Simulation summary

According to MACE-MPA-0 (machine-learned potential), monoclinic Hf2Ti2Si3 (C2/m) has a formation energy of -0.58 eV/atom.

At the MACE-MPA-0 (machine-learned potential) level, Sc3Pd2Ag (P4/mmm) shows a single-crystal elastic constant C44 of 36.86 GPa, a VRH Poisson's ratio of 0.341, a polycrystalline longitudinal sound velocity of 4.345 km/s, a transverse elastic wave velocity in the polycrystal of 2.135 km/s and a θD^el of 267.9 K.

At the PBEsol level, cubic Cs3SO4F (P-43m) shows a VRH Poisson's ratio of 0.303, a polycrystalline longitudinal sound velocity of 3.194 km/s, a transverse elastic wave velocity in the polycrystal of 1.697 km/s and a θD^el of 199.5 K.

At the PBEsol level, monoclinic BiInSb2Te6 (C2) (ordered C2 structure with 58% unlike-atom pairs) shows a ρ_calc of 7.120 g/cm^3, an average nearest-neighbor distance of 3.078 Å, a lattice parameter a of 7.836 Å, a b-axis lattice constant of 22.54 Å, a length of lattice vector c of 7.483 Å and a conventional unit-cell parameter β of 109.8 °.